| compound | space group | case | functional | remark | net spin moment [Bohr magnetons per atom] |
|---|---|---|---|---|---|
| (10-10)-oriented MnFe surface | P-3m1, no. 164 | 8.5-Å-thick slab | DFT (PBEsol) | doubtful | 0.13 |
| W2Pt4Ni3 | - | thin film exposing the (100) face, slab thickness of about 8 Å, indexed in the ordered cell, Ni atoms nearest the surface replaced with Co | HSE06 hybrid DFT | - | 0.11 |
| (110)-oriented Ag2Cu3F8 surface | C2/m, no. 12 | 10.2-Å-thick slab | r2SCAN meta-GGA | - | 0.23 |
| (11-20)-oriented CoNi surface | P-6m2, no. 187 | 7.3-Å-thick slab | DFT-LDA | - | 1.18 |
| (10-10)-oriented AuCrTe2 surface | R-3m, no. 166 | 3.4-Å-thick slab | HSE06 hybrid DFT | - | 0.79 |
| (110)-oriented K2MnHgCl6 surface | P-1, no. 2 | 10.8-Å-thick slab | r2SCAN meta-GGA | not the ground state | 0.50 |
| (11-20)-oriented IrCo4Ag3 surface | P3m1, no. 156 | 5.3-Å-thick slab | HSE06 hybrid DFT | - | 1.11 |
| MnGe2 | I4/mcm, no. 140 | - | HSE06 hybrid DFT | - | 0.89 |
| Li2RuBr6 | P-31m | - | r2SCAN+D3(BJ)-ATM | - | 0.22 |
| ZrCoPt2 | - | thin film exposing the (100) face, approximately 8 Å in thickness, {110}-oriented in the parent tetragonal frame, iridium in place of the outermost cobalt | HSE06 hybrid DFT | - | 0.24 |
| Ti2MnSe3S3 | Cm, no. 8 | - | DFT (PBEsol) | - | 0.32 |
| SrEuCa12 | R-3 | - | HSE06 hybrid DFT | - | 0.62 |